Crystal; Symmetry; System; Theory; Remark; Surface energy [J/m²]
aluminum silicide (Al₈Si); #139; (1 0 1)-oriented surface, film thickness 7.2 Å; PET-OMat-S (machine-learned potential); -; 0.9
Ca₄O₃F₂ (0 0 1); #12; film thickness 14.3 Å; r²SCAN; -; 0.4
Cu₂AsSe₂S (0 1 0); #36; film thickness 7.3 Å; PET-OMat-S (machine-learned potential); -; 0.1
SrCo₂GeN (1 0 0); #63; film thickness 7.8 Å; PBEsol; -; 1.6
Au3Cu7; C2/m; (100) surface, 6.6 Å film; EAM (force field); -; 1.6
MgCuP; P4/nmm; (001) surface, 6.1 Å film; r²SCAN; -; 0.8
Ti2Ni3Si4; Cmce; (110) surface, 7.0 Å film; r²SCAN+rVV10; -; 2.2
MgZn4O5; Immm; (010) surface, 6.4 Å film; PBEsol; -; 0.8
yttrium zirconium arsenide (YZrAs); #139; (1 0 0)-oriented surface, film thickness 4.0 Å; PET-OMAD-S (machine-learned potential); -; 1.4
cesium thallium copper chloride (CsTlCu₂Cl₄); #23; (1 0 0)-oriented surface, film thickness 14.7 Å; PBEsol; -; 0.1
ordered Sc₀.₅In₀.₂₅Al₀.₂₅N (1 1 0); #99; film thickness 4.5 Å; PET-OMat-S (machine-learned potential); -; 0.8
ordered GaP₀.₆As₀.₄ (1 0 0); #5; film thickness 8.7 Å; PBEsol; -; 1.1
AgZnInTe3; Cm; (010) surface, 8.9 Å film; LDA+U; doubtful: it includes the strain energy of another functional's geometry; 0.4
Mg-Zr-In compound MgZr₂In; #139; (1 0 0)-oriented surface, film thickness 10.9 Å; PBEsol; -; 1.5
Mg-Pt-Zn-Ga compound MgPt₂Zn₂Ga₂; #166; (112̄0)-oriented surface, film thickness 10.8 Å; PBEsol; -; 1.2
strontium lead telluride (SrPb₂Te₃); #164; (101̄0)-oriented surface, film thickness 11.9 Å; LDA; doubtful: it includes the strain energy of another functional's geometry; 0.6